compound & symmetry & method & density ρ [g/cm3] & energy relative to the most stable decomposition products [meV/atom] & cohesive energy (E_coh) [eV per atom] & DOS at E_F [per eV per atom] \\
\hline
orthorhombic Ir2Ru3V & Cmcm & r2SCAN & 15.03 & 2 & 6.59 & 0.65 \\